DFT results

Crystal  Symmetry  Method  Result
Ba3CeV2O9  C2  r2SCAN+U  electron effective mass for density of states calculations 12 m_e; NC (300 K) 9.8e+20 cm⁻³; E(next same-spin CB) − E(lowest CB) 0.00 eV; effective mass of holes 15 m_e; hole density-of-states effective mass 12 m_e; effective density of states for holes at room temperature 1.1e+21 cm⁻³
ScP2O7  P2_1  r2SCAN meta-GGA  electron effective mass for density of states calculations 9.1 m_e; NC (300 K) 6.8e+20 cm⁻³; E(next same-spin CB) − E(lowest CB) 0.00 eV; effective mass of holes 5.3 m_e; hole density-of-states effective mass 3.7 m_e; effective density of states for holes at room temperature 1.8e+20 cm⁻³
K2CaZr(C2O4)4·8H2O  I-4  r2SCAN+rVV10  electron effective mass for density of states calculations 8.4 m_e; NC (300 K) 6.1e+20 cm⁻³; energy separation between the two lowest conduction bands 0.41 eV; effective mass of holes 6.8 m_e; hole density-of-states effective mass 16 m_e; effective density of states for holes at room temperature 1.7e+21 cm⁻³
Rb2HgAcF8  P-1  r2SCAN meta-GGA  electron effective mass for density of states calculations 11 m_e; NC (300 K) 8.7e+20 cm⁻³; E(next same-spin CB) − E(lowest CB) 3.86 eV; energy distance to the bottom of the conduction band of opposite spin 3.68 eV; effective mass of holes 35 m_e; hole density-of-states effective mass 13 m_e
CsMg4Sb3  P4/mmm  r2SCAN+rVV10  electron effective mass for density of states calculations 0.36 m_e; NC (300 K) 5.5e+18 cm⁻³; energy separation between the two lowest conduction bands 0.78 eV; effective mass of holes 0.92 m_e; hole density-of-states effective mass 2.1 m_e; effective density of states for holes at room temperature 7.9e+19 cm⁻³
fluorite PuO2  -  r2SCAN meta-GGA  electron effective mass for density of states calculations 21 m_e; NC (300 K) 2.4e+21 cm⁻³; E(next same-spin CB) − E(lowest CB) 0.00 eV; effective mass of holes 6.2 m_e; hole density-of-states effective mass 15 m_e; effective density of states for holes at room temperature 1.4e+21 cm⁻³
Rb2CoF4  I4/mmm  r2SCAN+U  electron effective mass for density of states calculations 31 m_e; NC (300 K) 4.3e+21 cm⁻³; E(next same-spin CB) − E(lowest CB) 0.69 eV; effective mass of holes 26 m_e; hole density-of-states effective mass 16 m_e; effective density of states for holes at room temperature 1.6e+21 cm⁻³
NaLi2CeBr6  R3  r2SCAN+U  electron effective mass for density of states calculations 39 m_e; NC (300 K) 6e+21 cm⁻³; E(next same-spin CB) − E(lowest CB) 0.00 eV; energy distance to the bottom of the conduction band of opposite spin 0.84 eV; hole density-of-states effective mass 26 m_e; effective density of states for holes at room temperature 3.3e+21 cm⁻³
FePa2S6  P21/c  r2SCAN meta-GGA  electron effective mass for density of states calculations 8.2 m_e; NC (300 K) 5.9e+20 cm⁻³; E(next same-spin CB) − E(lowest CB) 0.05 eV; effective mass of holes 1.4 m_e; hole density-of-states effective mass 2.6 m_e; effective density of states for holes at room temperature 1.1e+20 cm⁻³
Ba2CaCl6  Immm  r2SCAN+rVV10  electron effective mass for density of states calculations 2.4 m_e; NC (300 K) 9.6e+19 cm⁻³; energy separation between the two lowest conduction bands 0.36 eV; effective mass of holes 1.6 m_e; hole density-of-states effective mass 4.1 m_e; effective density of states for holes at room temperature 2.1e+20 cm⁻³
Ra2SrPoO6  R-3  r2SCAN meta-GGA  electron effective mass for density of states calculations 0.49 m_e; NC (300 K) 8.6e+18 cm⁻³; energy separation between the two lowest conduction bands 3.54 eV; effective mass of holes 4.1 m_e; hole density-of-states effective mass 10 m_e; effective density of states for holes at room temperature 8.5e+20 cm⁻³
AgFeCr4Se8  F-43m  r2SCAN meta-GGA  electron effective mass for density of states calculations 4.6 m_e; NC (300 K) 2.5e+20 cm⁻³; E(next same-spin CB) − E(lowest CB) 0.00 eV; energy distance to the bottom of the conduction band of opposite spin 0.96 eV; effective mass of holes 0.62 m_e; hole density-of-states effective mass 1.0 m_e
CeAl4C4  I4/m  r2SCAN meta-GGA  electron effective mass for density of states calculations 6.8 m_e; NC (300 K) 4.4e+20 cm⁻³; energy separation between the two lowest conduction bands 0.10 eV; effective mass of holes 1.4 m_e; hole density-of-states effective mass 5.3 m_e; effective density of states for holes at room temperature 3.1e+20 cm⁻³
NaAg4F7  P1  r2SCAN meta-GGA  electron effective mass for density of states calculations 12 m_e; NC (300 K) 1.1e+21 cm⁻³; E(next same-spin CB) − E(lowest CB) 0.06 eV; effective mass of holes 12 m_e; hole density-of-states effective mass 12 m_e; effective density of states for holes at room temperature 1e+21 cm⁻³
RbInOSe  Pmc2_1  r2SCAN+rVV10  electron effective mass for density of states calculations 0.30 m_e; NC (300 K) 4.2e+18 cm⁻³; energy separation between the two lowest conduction bands 1.99 eV; effective mass of holes 1.6 m_e; hole density-of-states effective mass 2.4 m_e; effective density of states for holes at room temperature 9.3e+19 cm⁻³
Ba3TiMoO8  R3m  r2SCAN meta-GGA  electron effective mass for density of states calculations 14 m_e; NC (300 K) 1.3e+21 cm⁻³; energy separation between the two lowest conduction bands 0.00 eV; effective mass of holes 11 m_e; hole density-of-states effective mass 24 m_e; effective density of states for holes at room temperature 3e+21 cm⁻³
AmHf(BO3)2  R-3c  r2SCAN meta-GGA  electron effective mass for density of states calculations 0.35 m_e; NC (300 K) 5.3e+18 cm⁻³; E(next same-spin CB) − E(lowest CB) 0.27 eV; energy distance to the bottom of the conduction band of opposite spin 0.22 eV; hole density-of-states effective mass 45 m_e; effective density of states for holes at room temperature 7.6e+21 cm⁻³
Na2MnI2Cl2  C2/m  r2SCAN+U+rVV10  electron effective mass for density of states calculations 5.4 m_e; NC (300 K) 3.1e+20 cm⁻³; E(next same-spin CB) − E(lowest CB) 0.16 eV; effective mass of holes 1.3 m_e; hole density-of-states effective mass 3.3 m_e; effective density of states for holes at room temperature 1.5e+20 cm⁻³
Tl2Ag2CdF6  C2/m  r2SCAN meta-GGA  electron effective mass for density of states calculations 1.7 m_e; NC (300 K) 5.4e+19 cm⁻³; energy separation between the two lowest conduction bands 0.59 eV; effective mass of holes 2.0 m_e; hole density-of-states effective mass 4.5 m_e; effective density of states for holes at room temperature 2.4e+20 cm⁻³
In2SnSe5  P1  r2SCAN+rVV10  electron effective mass for density of states calculations 0.21 m_e; NC (300 K) 2.3e+18 cm⁻³; energy separation between the two lowest conduction bands 1.22 eV; effective mass of holes 0.91 m_e; hole density-of-states effective mass 1.6 m_e; effective density of states for holes at room temperature 5e+19 cm⁻³
Ag3Cu2PuO6  C2/m  r2SCAN meta-GGA  electron effective mass for density of states calculations 25 m_e; NC (300 K) 3.1e+21 cm⁻³; E(next same-spin CB) − E(lowest CB) 0.00 eV; effective mass of holes 4.4 m_e; hole density-of-states effective mass 5.0 m_e; effective density of states for holes at room temperature 2.8e+20 cm⁻³
SrTm2O4  Pnma  r2SCAN meta-GGA  electron effective mass for density of states calculations 0.77 m_e; NC (300 K) 1.7e+19 cm⁻³; energy separation between the two lowest conduction bands 0.41 eV; effective mass of holes 2.5 m_e; hole density-of-states effective mass 2.6 m_e; effective density of states for holes at room temperature 1e+20 cm⁻³
Ba3PbTa2O9  P-3m1  r2SCAN meta-GGA  electron effective mass for density of states calculations 3.9 m_e; NC (300 K) 1.9e+20 cm⁻³; energy separation between the two lowest conduction bands 0.00 eV; effective mass of holes 0.61 m_e; hole density-of-states effective mass 0.58 m_e; effective density of states for holes at room temperature 1.1e+19 cm⁻³
C6H10Cl2Cu2N2O2  C2/c  r2SCAN+rVV10  electron effective mass for density of states calculations 5.5 m_e; NC (300 K) 3.3e+20 cm⁻³; energy separation between the two lowest conduction bands 0.00 eV; effective mass of holes 5.3 m_e; hole density-of-states effective mass 9.4 m_e; effective density of states for holes at room temperature 7.3e+20 cm⁻³